DFT results

Calculations on an Ag_Hf center in m-HfO2 (charge 0, spin 1/2, about C1 symmetry, nucleus: Ag with 4 O at 1.94 to 2.01 Å, part of the defect, 3.0 Å from the atom with the most spin) with HSE06 (remark: transition-metal guests' couplings missed their lab check) yield a ¹⁰⁷Ag HFC tensor eigenvalue with the smallest absolute value of 1.52 MHz, a middle principal value of A(¹⁰⁷Ag) by magnitude of 2.76 MHz, a ¹⁰⁷Ag A-tensor principal component (largest in magnitude) of 3.14 MHz and a core-polarization part of the isotropic ¹⁰⁷Ag hyperfine coupling of 0.21 MHz.